Compound & Symmetry & Case & Method & Remark & Result & expt. \\
\hline
Zn3Ga5 & R-3m & - & LDA & doubtful & electronic DOS in a window of about ±0.4 eV centered on the Fermi energy 0.320 states/eV per atom & - \\
Se$_4$TiZr & P2/m, No. 10 & - & HSE06+D3(BJ) & - & calculated E$_{gap}$ 0.42 eV & - \\
CSc$_3$Si & Pm-3m, No. 221 & indium atom occupying a silicon lattice site ($\mathrm{In_{Si}}$), 12.5% In doping & r²SCAN & - & cell length a 4.433 Å; average distance from the dopant site to its 12 nearest neighbors 3.181 Å; relative change in mean atomic volume 1.026 % & - \\
CN$_3$Nb$_3$W & P3m1, No. 156 & - & PBEsol & - & incompressibility 350 GPa & - \\
CaF$_6$Mn & P312, No. 149 & - & HSEsol & - & calculated widest DOS gap near the Fermi level E$_F$ 5.554 eV; calculated energy separation between the highest filled and lowest empty states 5.554 eV; highest spin magnetic moment among all atomic sites 2.626 μ_B & - \\
Cd$_4$SeTe$_4$Zn & R3m, No. 160 & - & PBEsol & - & lowest zone-centre optic mode frequency (negative when imaginary) 22.12 cm^-1 & - \\
Pb$_4$Se$_5$Sr$_2$Te & C2, No. 5 & - & mBEEF & - & harmonic average of the effective mass of holes over crystal directions 0.241 m0 & - \\
CuS$_2$ & R-3m, No. 166 & - & r²SCAN & - & cell length a 3.655 Å; lattice constant c 13.35 Å; D$_{calc}$ 4.117 g/cm3; mean nearest-neighbour distance 2.162 Å; minimum atomic pair distance r$_{min}$ 2.027 Å & CuS2 (pyrite type, Pa-3): density 4.24 g/cm³ \\
Ag$_5$SbZn & P4/mmm, No. 123 & indium atom occupying a zinc lattice site ($\mathrm{In_{Zn}}$), 25% In doping & LDA & doubtful & electronic DOS in a window of about ±0.4 eV centered on the Fermi energy 0.327 states/eV per atom & - \\
CoC$_4$N$_2$H$_4$Cl$_2$ & - & neutral nitrogen on the carbon site ($\mathrm{N_{C}}$) in a sheet, 26-atom host supercell & PBEsol & - & total magnetization of the cell 3 μ_B; highest spin magnetic moment among all atomic sites 0.942 μ_B & - \\
AlGaS$_2$Se & Cm, No. 8 & (010) surface, d$_{slab}$ = 9.3 Å & PBEsol & doubtful: the cells may differ in a second way, such as a distortion that only some of them made, so their differences needn't come from the stated change & IP 6.06 eV & - \\
Br$_4$ORbV & C2, No. 5 & neutral hydrogen interstitial defect ($\mathrm{H_{i}}$), vs. pure elements, 28 atoms/cell & r2SCAN+D3(BJ) & - & formation enthalpy -0.41 eV & - \\